Simulation summary

At the DLPNO-CCSD(T)/CBS//B3LYP-D4 plus ωB97M-V/SMD solvation with no outer waters level, [Hf(C₂H₃O₂)(OH)₅]2- + C₂H₄O₂ = [Hf(C₂H₃O₂)₂(OH)₄]2- + H₂O (aqueous) (ligand, in any protonation state: acetate) (remark: not checked against measurements, and ωB97M-V/SMD's mean absolute error on binding constants is 9.3 log units) shows a logarithm of the equilibrium constant (log_10 K) at 25 °C of 5.1.
At the LC-ωPBE-D3(BJ)/SMD//B3LYP-D4 with no outer waters level, the aqueous-phase complexation reaction Ti(C₅H₇O₂)(OH)₃(H₂O) + C₅H₈O₂ ⇌ TiO(C₅H₇O₂)₂(H₂O) + 2 H₂O (ligand, in any protonation state: acetylacetonate) (remark: not checked against measurements, and ωB97M-V/SMD's mean absolute error on binding constants is 9.3 log units) shows a logarithm of the equilibrium constant (log_10 K) at 25 °C of 3.2.
At the ωB97M-V/SMD//B3LYP-D4 with 12 explicit outer waters level, the reaction [Ge(OH)₅]⁻ + C₆H₅NO₂ ⇌ [Ge(C₆H₄NO₂)(OH)₄]⁻ + H₂O in aqueous solution (ligand, in any protonation state: picolinate) (remark: not checked against measurements, and ωB97M-V/SMD's mean absolute error on binding constants is 2.5 log units) shows a logarithm of the equilibrium constant (log_10 K) at 25 °C of 7.0 and a standard molar Gibbs energy of reaction at 25 °C of -39.8 kJ mol⁻¹.
According to PBE0-D3(BJ)/SMD//B3LYP-D4 with no outer waters, the reaction [VO₂(OH)₂]⁻ + C₆H₈O₇ ⇌ [VO(C₆H₅O₇)(OH)(H₂O)]⁻ + H₂O in aqueous solution (ligand, in any protonation state: citrate) (remark: not checked against measurements, and ωB97M-V/SMD's mean absolute error on binding constants is 9.3 log units) has a logarithm of the equilibrium constant (log_10 K) at 25 °C of 3.7.
At the LC-ωPBE-D3(BJ)/SMD//B3LYP-D4 with no outer waters level, the aqueous-phase complexation reaction WO(OH)₃(H₂O)₂ + C₂H₅NO₂ ⇌ WO(C₂H₄NO₂)(OH)₂(H₂O) + 2 H₂O (ligand, in any protonation state: glycinate) (remark: not checked against measurements, and ωB97M-V/SMD's mean absolute error on binding constants is 9.3 log units) shows a logarithm of the equilibrium constant (log_10 K) at 25 °C of 6.8.
At the PBE0-D3(BJ)/SMD//B3LYP-D4 with no outer waters level, the aqueous equilibrium [Hf(OH)2(H2O)6]²⁺ + C2H4O3 ⇌ [Hf(C2H2O3)(H2O)6]²⁺ + 2 H2O (ligand, in any protonation state: glycolate) (remark: not checked against measurements, and ωB97M-V/SMD's mean absolute error on binding constants is 9.3 log units) shows a logarithm of the equilibrium constant (log_10 K) at 25 °C of 6.7.
According to LC-ωPBE-D3(BJ)/SMD//B3LYP-D4 with no outer waters, the aqueous complexation reaction [Hf(OH)₂(H₂O)₆]2+ + C₆H₆O = [Hf(C₆H₅O)(OH)(H₂O)₆]2+ + H₂O (ligand, in any protonation state: phenolate) (remark: not checked against measurements, and ωB97M-V/SMD's mean absolute error on binding constants is 9.3 log units) has a logarithm of the equilibrium constant (log_10 K) at 25 °C of 1.3.
At the PBE0-D3(BJ)/SMD//B3LYP-D4 with 12 explicit outer waters level, the aqueous complexation reaction [TiO(H₂O)₅]2+ + C₆H₆O = [Ti(C₆H₅O)(OH)(H₂O)₄]2+ + H₂O (ligand, in any protonation state: phenolate) (remark: not checked against measurements, and ωB97M-V/SMD's mean absolute error on binding constants is 2.5 log units) shows a logarithm of the equilibrium constant (log_10 K) at 25 °C of 2.9.